DFT results

one Pd atom on free-standing monolayer 1H-WSe2 with one W vacancy, where it lands from above by r2SCAN+rVV10 => Bader charge of Pd 0.14 e, Hirshfeld moment of Pd 0.00 μB, net spin moment 0 μB, shortest Pd-Se distance 2.43 Å, shortest Pd-W distance 2.88 Å